r2SCAN gives interstitial O near the interface of Si2N2O on Si(001) (0.3 Å into the Si from interface 2, bonded to 2 Si at charge 0, bonded to 2 Si at charge -2, Fermi level at the VBM of Si, against O2 molecules) (remark: one site in one model; not checked against measurements) a formation energy for a defect charge of 0 of -3.55 eV.

optB88-vdW//rev-vdW-DF2 gives CH adsorbed on Al-terminated γ-TiAl(110) precovered with 15.3 Al per nm² (1.37 nm² cell) (remark: the same calculation in rev-vdW-DF2 missed its lab check on clean surfaces) an energy of formation from CH₄(g) and H₂(g) of 1.00 eV and a change in adsorbate binding energy from the clean surface (positive = weakened, negative = strengthened) of 0.33 eV.

RPBE//rev-vdW-DF2 predicts that CoCl adsorbed on (110)-oriented, Al/Co-terminated CoAl after prior adsorption of 5.5 C₂H₅ per nm² (surface cell area 0.91 nm²) (remark: the same calculation in rev-vdW-DF2 missed its lab check on clean surfaces; the program warned about an electronic state; the search may have missed a lower arrangement of the layer) has a formation energy referenced to solid Co and gas-phase HCl and H₂ of 0.31 eV and a change in adsorbate binding energy from the clean surface (positive = weakened, negative = strengthened) of 0.91 eV.

HSE06 predicts that an O vacancy near the interface of HfO2/SiO2 on Si(001) (model 2) (2.0 Å into the amorphous HfO2 from interface 3, the second interface of SiO2 with HfO2, at a site bonded to 3 Hf, Fermi level at the VBM of Si, against O2 molecules) (remark: one site in one model; not checked against measurements) has a formation energy for a defect charge of 0 of 6.51 eV.